Ga1 O6 Sb1 Sr2 (Fm$\bar{3}$m, #225) by GGA-PBEsol → energy relative to the P4/mbm phase -5.43 meV per atom